First-principles data

Compound, Symmetry, System, Theory, Remark, Average nearest-neighbor outward relaxation at the defect site [Å], Largest displacement magnitude among host-lattice atoms [Å]
AlAsGaN, P3m1, "neutral Al vacancy, 36-site supercell", DFT-PBEsol, -, 0.507, 0.510
KReO4, C2/c, "neutral O vacancy, 24-atom cell", DFT-PBEsol, -, 0.157, 0.345
AlAsGa2P2, P3m1, "neutral As vacancy, 24-site supercell", DFT-PBEsol, -, -0.213, 0.227
Bi2FeAlO6, R3, "neutral Al-on-Bi antisite (site 2 of 2), 40-atom cell", DFT-PBEsol, not the ground state, -0.281, 0.464
PdPtSi, I-4m2, "neutral Si antisite on the Pd site, 24-site supercell", DFT (r2SCAN), -, 0.016, 0.052
CoNiSi4, R-3m, "neutral Ni vacancy, 24-site supercell", DFT (r2SCAN), -, -0.054, 0.073
SSe3Sn2, P3m1, "neutral Se vacancy (site 2 of 3), 24-site supercell", PBE+D3(BJ), -, 0.020, 0.597
SnGe, F-43m, "neutral Sn vacancy, 32-atom cell", DFT-PBEsol, -, -0.598, 0.598
yttrium zirconate pyrochlore, -, "neutral Zr vacancy, 44-site supercell", DFT (r2SCAN), -, 0.129, 0.245
AsIn2Sb, P3m1, "neutral In antisite on the Sb site, biaxially strained by +1% in the (0001) plane, cell of 36 atoms", DFT-PBE, -, 0.006, 0.099
TaB, Fm-3m, "neutral Ta vacancy, 32-atom cell", DFT-PBEsol, -, -0.035, 0.035
CdMgO3Zn, P3m1, "neutral Cd antisite on the Zn site, 24-site supercell", DFT-PBEsol, -, 0.098, 0.110
MoN (molybdenum mononitride), P63/mmc, "neutral Mo vacancy (site 1 of 2), 32-site supercell", DFT-PBEsol, -, 0.028, 0.165
AlGaN2, P3m1, "neutral Ga antisite on the Al site (site 1 of 2), 32-site supercell", DFT-PBEsol, -, 0.043, 0.053
MoS2Se2V, P-6m2, "neutral Mo vacancy, 24-site supercell", PBE+D3(BJ), -, 0.020, 0.047
Cu2InO4Sc, P-3m1, "neutral Sc antisite on the Cu site, biaxially strained by -1% in the (0001) plane, cell of 32 atoms", DFT-PBE, -, 0.104, 0.123
Ba2CuHgO4, P4/mmm, "neutral Cu antisite on the Hg site, 32-site supercell", DFT-PBEsol, -, -0.202, 0.202
wurtzite gallium nitride, P63mc, "neutral Ga vacancy, 36-site supercell", DFT-PBEsol, -, 0.184, 0.212
HfN5Nb2Ti2, C2/m, "neutral N vacancy (next to 2 Hf, 1 Nb and 3 Ti), 30-site supercell", DFT-PBEsol, -, 0.073, 0.118
NbSi2 (niobium disilicide), P3212, "neutral Nb vacancy, 27-site supercell", DFT-PBEsol, -, -0.060, 0.152
GeSi, Cm, "neutral Ge vacancy (site 5 of 6), 36-site supercell", DFT-PBEsol, -, -0.272, 0.537
C5Si4Sn, P3m1, "neutral Si vacancy (site 3 of 4), 30-site supercell", DFT-PBE, -, 0.358, 0.414
Si, I41/amd, "neutral Si vacancy, under +1% of biaxial strain in the (001) plane, 32-atom cell", DFT-PBE, -, -0.076, 0.089
Y3Sc2InN6, Pm, "neutral Sc vacancy (site 1 of 2), 24-atom cell", DFT-PBEsol, -, 0.170, 0.191